Computed values

At the DFT-PBEsol level, silver gallate (Pna21) (+1.8% shear strain between [001] and [010]) shows a median energy of optical transitions of 3.966 eV, a strain energy per atom of 0.252 meV atom⁻¹ and a shear stress component of 0.340 GPa.
According to DFT-r2SCAN, NaLiRu2S6 (C2) has a median energy of optical transitions of 2.709 eV.
According to DFT-r2SCAN, cinnabar CdTe (P3121) (+2.4% shear strain between [11-20] and [0001]) has a median energy of optical transitions of 3.678 eV, a strain energy per atom of 1.091 meV atom⁻¹ and a shear stress component of 0.470 GPa.
At the HSE06+BSE level, Mg2PbZnTe4 (Pm) shows a median energy of optical transitions of 3.872 eV.
According to DFT-PBEsol, Ba2MgSeO6 (Fm-3m) has a median energy of optical transitions of 9.045 eV, a Poisson's ratio (Voigt–Reuss–Hill average) of 0.242, an isotropic aggregate VP of 6.132 km/s, a polycrystalline transverse sound velocity of 3.579 km/s and a ΘD (elastic) of 509.6 K.
At the DFT-PBEsol level, FrKGaAgCl6 (F-43m) shows a median energy of optical transitions of 7.857 eV, a Poisson's ratio (Voigt–Reuss–Hill average) of 0.342, an isotropic aggregate VP of 3.481 km/s, a polycrystalline transverse sound velocity of 1.704 km/s and a ΘD (elastic) of 193.0 K.
According to DFT-r2SCAN, Y2ScInN4 (I-4m2) has a median energy of optical transitions of 5.228 eV.
At the rev-vdW-DF2 level, osmium tetraoxide (C2/c) (at 1.5 GPa) shows a median energy of optical transitions of 5.527 eV.
At the DFT-HSE06 level, ZnTiO3 (Pnma) shows a median energy of optical transitions of 7.301 eV.
According to DFT-PBEsol, Rb2AgBiF6 (Fm-3m) (on the lattice of Rb2AgYF6) has a median energy of optical transitions of 7.884 eV.
At the DFT (LDA) level, Pb3Cl2Br4 (P-3m1) (on the lattice of Sn3Cl2Br4) shows a median energy of optical transitions of 5.234 eV.
According to DFT-PBEsol, KAuS2O8 (P-1) has a median energy of optical transitions of 7.886 eV.